Computed values

| Compound | Symmetry | System | Theory | Remark | m_L (most magnetic element) [Bohr magnetons] |
|---|---|---|---|---|---|
| MgZrCo2Ni2 | P-4m2, No. 115 | m/n superlattice, m = 2, n = 2 | DFT (r2SCAN) | doubtful | 0.073 |
| Mn4Al2InGa | P4/mmm, No. 123 | m/n superlattice, m = 2, n = 2 | DFT (r2SCAN) | doubtful | 0.010 |